Calculated properties

H-terminated Si(111) (one H per surface Si atom), etch step (*Si)3Si(OH) + H2O(g) → (*Si)2Si(OH)2 + *SiH (H2O breaking the Si-Si back bond), 1.15 nm² surface cell by transition-state theory on rev-vdW-DF2//r2SCAN+rVV10 (remark: r2SCAN+rVV10 missed its lab check on barriers) → log₁₀ of the barrier-crossing rate (s⁻¹ per free site) from the gas phase at 25 °C and 1 Torr -22.6, log₁₀ of the barrier-crossing rate (s⁻¹ per free site) from the gas phase at 250 °C and 1 Torr -12.1, log₁₀ of the barrier-crossing rate (s⁻¹ per free site) from the gas phase at 600 °C and 1 Torr -6.4, log base 10 of the per-second reaction rate constant of the adsorbed species at 25 °C -19.1, log base 10 of the per-second reaction rate constant of the adsorbed species at 250 °C -5.9, log base 10 of the per-second reaction rate constant of the adsorbed species at 600 °C 1.1
H-covered Si(001)-2×1, reaction GaCH3(g) + H* → GaH(CH3)* (insertion in a surface bond) at a surface Ge atom next to Si, 2.36 nm² cell by transition-state theory on HSE06-D3(BJ)//r2SCAN+rVV10 with a ωB97M-V cluster correction (remark: not checked against measurements) → log10 of the barrier-crossing rate in s⁻¹ per vacant site from the gas phase at 400 °C and 1 Torr -3.0, log10 of the barrier-crossing rate in s⁻¹ per vacant site from the gas phase at 600 °C and 1 Torr -1.6, log10 of the barrier-crossing rate in s⁻¹ per vacant site from the gas phase at 800 °C and 1 Torr -0.6, log10 of the barrier-crossing rate in s⁻¹ per vacant site from the gas phase at 1000 °C and 1 Torr 0.0, base-10 log of the elementary-step rate constant, in s⁻¹, from the adsorbed initial state at 400 °C 3.4, base-10 log of the elementary-step rate constant, in s⁻¹, from the adsorbed initial state at 600 °C 5.4